{"formula": "NaYbS2", "sg": "No. 166", "case": "+2% [0001] uniaxial strain", "xc": "PBEsol", "remark": "4f levels left out", "calculated smallest direct gap [eV]": 3.063}
{"formula": "Sb2Se2Te", "sg": "No. 166", "case": "uniaxial ε_[1-100] = -1.5%, ε⊥ = 0", "xc": "HSE06@PBE", "calculated smallest direct gap [eV]": 0.386}